Compound	Symmetry	Case	Theory	Remark	Result
CoSi	P213	free-standing 1.1 nm thick (100) film, 20 atomic layers, both faces Co/Si-terminated and cut 0.87 Å above the next Co/Si layer, with 5.2 N atoms/nm² adsorbed in an ordered layer on the top face	RPBE on rescaled r2SCAN geometries	functionals differ widely on its moments	largest atomic magnetic moment 0.49 μB; lowest atomic magnetic moment (negative if opposed to the largest) -0.01 μB; net sum of the atomic magnetic moments (per 21-atom cell) 1.53 μB
TiAl	P4/mmm	unsupported nanowire of diameter 0.93 nm with its axis along [110], made, Al6Ti6 repeat unit of 12 atoms, indices of the 4-atom cell	RPBE on rescaled r2SCAN geometries	a lower magnetic state may have been missed	largest atomic magnetic moment 1.04 μB; lowest atomic magnetic moment (negative if opposed to the largest) -1.04 μB; net sum of the atomic magnetic moments (per 12-atom cell) 0.01 μB
Co	Fm-3m	freestanding (110) thin film (t = 1.84 nm), thickness of 15 atomic planes	DFT-PBEsol	a lower magnetic state may have been missed	largest atomic magnetic moment 1.82 μB; lowest atomic magnetic moment (negative if opposed to the largest) 1.58 μB; net sum of the atomic magnetic moments (per 15-atom cell) 24.52 μB
HfN	Fm-3m	freestanding (111) thin film (t = 0.39 nm), atomic layers: 3, termination: Hf on both faces	DFT-r2SCAN	magnetic here, unlike the bulk, perhaps spuriously	largest atomic magnetic moment 0.26 μB; lowest atomic magnetic moment (negative if opposed to the largest) 0.01 μB; net sum of the atomic magnetic moments (per 3-atom cell) 0.53 μB